Sn₂Al₅ [I4/mmm] / GGA-PBE / electronic DOS in a window of about ±0.2 eV centered on the Fermi energy: 0.444 states/eV per atom
Li3Cu2Zn3 [P4mm] / GGA-PBEsol / electronic DOS in a window of about ±0.2 eV centered on the Fermi energy: 0.307 states/eV per atom
Pb₂FeBiO₆ [P4/mmm] / GGA-PBE (remark: doubtful) / electronic DOS in a window of about ±0.2 eV centered on the Fermi energy: 0.181 states/eV per atom / spin polarization ratio near the Fermi energy: -9.11 %
1T-NiTe2 [P-3m1] / PBE+D3(BJ) / electronic DOS in a window of about ±0.2 eV centered on the Fermi energy: 0.530 states/eV per atom / average v_F: 6.108 10⁵ m/s
CsTiBr3 [P63/mmc], +3% biaxial strain in the (0001) plane / GGA-PBEsol / electronic DOS in a window of about ±0.2 eV centered on the Fermi energy: 0.491 states/eV per atom / spin polarization ratio near the Fermi energy: 75.40 % / strain-induced change in total energy: 4.138 meV atom⁻¹ / average of the two in-plane principal stresses (tension taken as positive): 0.774 GPa
MoVTe₂Se₂ [P3m1] / rev-vdW-DF2 / electronic DOS in a window of about ±0.2 eV centered on the Fermi energy: 0.296 states/eV per atom / spin polarization ratio near the Fermi energy: -35.85 % / maximum spin magnetic moment on a single atom: 0.779 μ_B
Mn₃Ga [Pm-3n] / WC (remark: not the ground state; doubtful) / electronic DOS in a window of about ±0.2 eV centered on the Fermi energy: 1.438 states/eV per atom
WNbS₄ [P-6m2] / DFT-LDA / electronic DOS in a window of about ±0.2 eV centered on the Fermi energy: 0.420 states/eV per atom
Pb₃Si₂C₃ [P3m1], lattice parameters set to Ge₃Si₂C₃ values / GGA-PBE / electronic DOS in a window of about ±0.2 eV centered on the Fermi energy: 0.159 states/eV per atom
TaRu₂Ag [Fm-3m], at p = 15 GPa / GGA-PBEsol / electronic DOS in a window of about ±0.2 eV centered on the Fermi energy: 1.213 states/eV per atom / average v_F: 3.315 10⁵ m/s
BaLaFe2O6 [Fm-3m] / r²SCAN / electronic DOS in a window of about ±0.2 eV centered on the Fermi energy: 0.238 states/eV per atom / spin polarization ratio near the Fermi energy: -17.84 % / maximum spin magnetic moment on a single atom: 3.483 μ_B
AlBNSb [Pmm2] / PBE+D3(BJ) / electronic DOS in a window of about ±0.2 eV centered on the Fermi energy: 0.244 states/eV per atom / average v_F: 7.276 10⁵ m/s
α-Sn [Fd-3m] / DFT-LDA (remark: doubtful) / electronic DOS in a window of about ±0.2 eV centered on the Fermi energy: 0.106 states/eV per atom
CaAgGe [P-62m], biaxially strained by +1.5% in the (0001) plane, cell otherwise fixed / rSCAN / electronic DOS in a window of about ±0.2 eV centered on the Fermi energy: 0.534 states/eV per atom / strain-induced change in total energy: 4.097 meV atom⁻¹ / average of the two in-plane principal stresses (tension taken as positive): 2.028 GPa
CdMn₃Te₄ [P-3m1] / r2SCAN+rVV10 (remark: not the ground state) / electronic DOS in a window of about ±0.2 eV centered on the Fermi energy: 0.442 states/eV per atom / spin polarization ratio near the Fermi energy: 20.71 % / maximum spin magnetic moment on a single atom: 4.313 μ_B
MoGeNi [I4mm], on the lattice of MoGeSi / LAK / electronic DOS in a window of about ±0.2 eV centered on the Fermi energy: 1.049 states/eV per atom / average v_F: 2.958 10⁵ m/s